According to DFT-PBEsol, Ag₃Cu₃SnGe [No. 25] has a N(E) within ~0.2 eV of E_F of 0.258 states/eV per atom.
According to DFT (LDA), Co₂Si (dicobalt silicide) [No. 194] (pressure: 3 GPa) has a N(E) within ~0.2 eV of E_F of 0.982 states/eV per atom.
At the DFT-PBEsol level, AgIn [P3m1] (+1.6% biaxial strain in the (0001) plane) (remark: doubtful: the k-mesh, or the interpolation on it, may be too coarse) shows a N(E) within ~0.2 eV of E_F of 0.338 states/eV per atom.
At the rev-vdW-DF2 level, Ta₂TiVC₄ [No. 10] ((010) biaxial strain, ε = +1%) shows a N(E) within ~0.2 eV of E_F of 0.404 states/eV per atom.
According to DFT-PBE, Hf₂CN [No. 123] has a N(E) within ~0.2 eV of E_F of 0.219 states/eV per atom and an average Fermi velocity of 9.052 10⁵ m/s.
At the AM05 level, HfNbW2Mo4 [P4/mmm] shows a N(E) within ~0.2 eV of E_F of 0.583 states/eV per atom.
At the PBE+D3(BJ) level, ScVF₆ [No. 162] shows a N(E) within ~0.2 eV of E_F of 0.819 states/eV per atom, a spin polarization near the Fermi level of 100 % and a largest local magnetic moment (spin contribution) of 1.485 μB.
At the DFT-PBEsol level, W2Mo3 [Fmmm] shows a N(E) within ~0.2 eV of E_F of 0.548 states/eV per atom.
At the DFT-PBEsol level, NiPtAl5 [R3m] shows a N(E) within ~0.2 eV of E_F of 0.400 states/eV per atom.
According to DFT-r2SCAN, MoGaAs [No. 107] ((110) biaxial strain, ε = -1.6%) has a N(E) within ~0.2 eV of E_F of 0.150 states/eV per atom and an average Fermi velocity of 3.665 10⁵ m/s.
According to DFT-PBEsol, WNi₂ [No. 139] has a N(E) within ~0.2 eV of E_F of 0.636 states/eV per atom and an average Fermi velocity of 1.752 10⁵ m/s.
At the DFT-PBE level, LaAl₂Ge₂ [No. 164] ((0001) biaxial strain, ε = -1.5%) shows a N(E) within ~0.2 eV of E_F of 0.381 states/eV per atom, an energy difference ΔE with respect to the unstrained lattice of 3.330 meV atom⁻¹ and a mean biaxial stress (tension positive) of -1.555 GPa.
At the DFT-PBE level, IrPt₂PdSi₄ [No. 6] shows a N(E) within ~0.2 eV of E_F of 0.245 states/eV per atom.
According to DFT-PBEsol, VWGe₂Si₂ [No. 123] ((001) biaxial strain, ε = +1%) has a N(E) within ~0.2 eV of E_F of 0.352 states/eV per atom, an energy difference ΔE with respect to the unstrained lattice of 3.146 meV atom⁻¹ and a mean biaxial stress (tension positive) of 3.960 GPa.
According to DFT-PBEsol, PtPd3Ni2Si3 [Amm2] has a N(E) within ~0.2 eV of E_F of 0.214 states/eV per atom.
According to DFT-r2SCAN, HfTiB₄ [No. 191] (uniaxially strained by +2.4% along [0001]) has a N(E) within ~0.2 eV of E_F of 0.113 states/eV per atom, an energy difference ΔE with respect to the unstrained lattice of 6.561 meV atom⁻¹ and a uniaxial stress σ (positive in tension) of 9.669 GPa.